Calculated properties

crystal; system; theory; remark; initial-state O 1s core-level binding energy shift relative to the O average in the defect-free film [eV]; defect-induced initial-state shift in the O 1s binding energy of the same atom [eV]
a-In-Ga-O (cation ratio In:Ga = 2:1); "O atom (bonded to 3 In and 1 Ga; 2.69 Å from the defect) at an O vacancy holding two H (charge +2; as one H on metal and a hydroxyl; the missing O was bonded to 1 In and 2 Ga; nearest metals Ga at 1.8 Å, Ga at 2.0 Å, In at 2.6 Å, In at 3.3 Å and In at 3.3 Å)"; r2SCAN; "not checked against measurements; a learned potential made the glass; includes a lasting rearrangement of the glass; without the cell's charged background, about 0.2 eV higher per unit of positive charge; with the core hole its sign may differ"; 0.61; 0.09